Ca4YZn5 (P4/mmm) by r²SCAN -> mean Bader basin volume (Ca) 15.4 Å³, mean Bader basin volume (Y) 17.9 Å³, mean Bader basin volume (Zn) 32.1 Å³
Fe15Ir (Pm-3m) by r²SCAN -> states at Fermi level with spin-orbit coupling 0.71 per eV per atom, cohesive energy with spin-orbit coupling 4.76 eV/atom
Sc6Ni5Ru (Cmmm) by r²SCAN -> resistivity times mean free path along worst axis 12.3 ×10⁻¹⁶ Ω m²
MgNb3Se6 (P6322) by r²SCAN -> plasma frequency 2.27 eV, rms Fermi velocity 3.40 ×10⁵ m/s, resistivity times mean free path 32.9 ×10⁻¹⁶ Ω m², lowest plasma frequency 1.51 eV, highest plasma frequency 2.57 eV, resistivity times mean free path along best axis 25.3 ×10⁻¹⁶ Ω m²
Na3Ca2NbSe6 (C2/m) by r2SCAN+rVV10 -> nearest neighbours (Nb–Se) 2.61 Å, nearest neighbours (Ca–Se) 2.90 Å, nearest neighbours (Na–Se) 2.90 Å
Hf4C2BiP (P-6m2) by r²SCAN -> states at Fermi level with spin-orbit coupling 0.41 per eV per atom
Li2USe3 (Cmmm) by r2SCAN shifted to the HSE06 gap -> refractive index at long wavelengths 2.30, electronic permittivity 5.29, refractive index at 589 nm 2.45, birefringence at long wavelengths 0.179, birefringence at 589 nm 0.257, onset of direct absorption at 1 per μm 2.50 eV
La2Rh3AuSn4 (P-4m2) by r²SCAN -> wavelength (dip in reflectance) 400 nm, reflectance (dip in reflectance) 34 %